Q: What does DD-r²SCAN + one-dimensional multiphonon theory with HSE06 coupling give for the Sn–vacancy complex (Sn_Hf–Vac_O) in monoclinic HfO2 [P2_1/c] (3-coordinate O site, mean O–Hf bond length 2.08 Å, spin-only moments 0 μB (charge +2) and 1 μB (charge +1), charge +1 in a higher-lying local minimum) (remark: one charge is never the lowest (negative U); from an extrapolated curve; near or past the s-wave limit, so it only shows fast capture; such values missed their lab check badly, and real capture can be far faster)?
A: The electron-capture cross section of the +2 charge state at 300 K, direct multiphonon process is 2.4e-16 cm².

Q: What does DD-r²SCAN + one-dimensional multiphonon theory with HSE06 coupling give for the Sn–vacancy complex (Sn_Ga–Vac_O) in ZnGaInO4 [P2/m] (with an ordered cation distribution, O site with local environment 2 Ga + 2 Zn, mean neighbour distance 1.99 Å, net spin moment 0 μB when the charge is +3 and 1 μB when it is +2, in a metastable geometry when it is +3) (remark: one charge is never the lowest (negative U); the pair isn't bound at some charges; from an extrapolated curve; near or past the s-wave limit, so it only shows fast capture; such values missed their lab check badly, and real capture can be far faster)?
A: The electron-capture cross section of the +3 charge state at 300 K, direct multiphonon process is 1.6e-14 cm².

Q: What does HSE06 + one-dimensional multiphonon theory give for Mo on Zr's site in monoclinic ZrO2 [P21/c] (net spin 0 μB at charge +2 and 1 μB at charge +1) (remark: the host also self-traps holes; other routes probably dominate; depends on where the coupling is taken; such values missed their lab check badly, and real capture can be far faster)?
A: The hole-capture cross section of the +1 charge state at 300 K, direct multiphonon process is 3e-23 cm², the hole-capture cross section of the +1 charge state at 150 K, direct multiphonon process is 2e-24 cm², the hole-capture cross section of the +1 charge state at 450 K, direct multiphonon process is 2.3e-22 cm², the direct multiphonon hole capture coefficient at 300 K for the defect in charge state +1 is 1.9e-16 cm³/s and the E_a of the hole-capture cross-section σ_p(T) around 300 K (initial charge state q = +1) is 0.12 eV.

Q: What does r²SCAN + one-dimensional multiphonon theory with HSE06 coupling give for Li on In's site in bixbyite In2O3 [Ia-3] (on the In site with 6 O neighbours at a mean 2.19 Å, net spin 1 μB at charge -1 and 0 μB at charge -2) (remark: one charge is never the lowest (negative U); other routes probably dominate; such values missed their lab check badly, and real capture can be far faster)?
A: The electron-capture cross section of the -1 charge state at 300 K, direct multiphonon process is 6e-19 cm².

Q: What does HSE06 + one-dimensional multiphonon theory give for Ca at the Ga position (Ca_Ga) in wurtzite GaN [P6_3mc] (μ_tot(q = 0) = 1 μB, μ_tot(q = -1) = 0 μB) (remark: from an extrapolated curve; near or past the s-wave limit, so it only shows fast capture; such values missed their lab check badly, and real capture can be far faster)?
A: The hole-capture cross section of the -1 charge state at 300 K, direct multiphonon process is 4.5e-13 cm², the hole-capture cross section of the -1 charge state at 150 K, direct multiphonon process is 9.7e-13 cm², the hole-capture cross section of the -1 charge state at 450 K, direct multiphonon process is 2.7e-13 cm², the direct multiphonon hole capture coefficient at 300 K for the defect in charge state -1 is 4.5e-06 cm³/s and the E_a of the hole-capture cross-section σ_p(T) around 300 K (initial charge state q = -1) is -0.03 eV.

Q: What does DD-r²SCAN + one-dimensional multiphonon theory with HSE06 coupling give for Mn on Ga's site in beta-Ga2O3 [C2/m] (on the Ga site with 6 O neighbours at a mean 2.00 Å, net spin 4 μB at charge 0 and 5 μB at charge -1) (remark: depends on where the coupling is taken; such values missed their lab check badly, and real capture can be far faster)?
A: The electron-capture cross section of the 0 charge state at 300 K, direct multiphonon process is 7.8e-16 cm².

Task: estimate the r²SCAN + one-dimensional multiphonon theory with HSE06 coupling result for interstitial Na in α-quartz SiO2 [P3221] (net spin 1 μB at charge 0 and 0 μB at charge -1, in a metastable form at charge -1) (remark: one charge is never the lowest (negative U); one vibration describes it poorly; other routes probably dominate; such values missed their lab check badly, and real capture can be far faster).
Answer: hole-capture cross section of the -1 charge state at 300 K, direct multiphonon process 1.2e-20 cm²

Task: estimate the DD-r²SCAN + one-dimensional multiphonon theory with HSE06 coupling result for C on Si's site next to Zn on Si's site in diamond cubic Si [Fd-3m] (net spin 1 μB at charge -1 and 0 μB at charge -2) (remark: the carrier changes its orbital on the way; such values missed their lab check badly, and real capture can be far faster).
Answer: electron-capture cross section of the -1 charge state at 300 K, direct multiphonon process 3.2e-19 cm²